Calculated properties

TiTa2Se4 (C2/m) | LDA | calculated energy gap: 0.00 eV
C32H30O8S2 (P-1), at 1.5 GPa | PBEsol+D3(BJ) | calculated energy gap: 0.68 eV
cubic perovskite SrHfO3, started as Pmmm | GW (G0W0 from PBE) | calculated energy gap: 5.57 eV [measured: band gap 6.1 eV (cubic perovskite)]
Nb2Al (I4/mmm) | OFR2 | calculated energy gap: 0.00 eV [measured: Nb2Al (phase not stated): band gap 0 eV (metallic, no gap)]
PtHgF6 (R-3) | HSE06 | calculated energy gap: 3.72 eV
α-NbO2, -0.5% biaxial strain in the (001) plane | HSE06 | calculated energy gap: 1.51 eV [measured: unstrained NbO2 (I41/a): band gap 0.88 eV]
CoPt5 (Amm2) | HSE03 | calculated energy gap: 0.00 eV
SnW2O8 (P-3m1) | r²SCAN+rVV10 | calculated energy gap: 4.69 eV
Al4NbGa3 (I4/mmm), on the lattice of Zr4NbGa3 | MS1 | calculated energy gap: 0.00 eV
BaAl2Ga2O7 (P6_3/m), at 4.5 GPa | HSE06 | calculated energy gap: 6.00 eV
CsIrS2 (P6_3/mmc) | WC | calculated energy gap: 1.09 eV
HfTi2S6 (P-31m) | PBE0 | calculated energy gap: 1.73 eV